| Compound | Space group | System | Theory | Total gallium spin population [electrons] | Total lithium spin population [electrons] | Total oxygen spin population [electrons] | Total zirconium spin population [electrons] |
|---|---|---|---|---|---|---|---|
| beta-Ga2O3 | C2/m | Li on Ga's site next to Zr on Ga's site, charge 0, spin 1/2, on the Ga site with 4 O at a mean 1.84 Å and the Ga site with 6 O at a mean 2.00 Å, about C1 symmetry | r2SCAN on HSE06 geometries | -0.02 | 0.00 | 1.03 | 0.00 |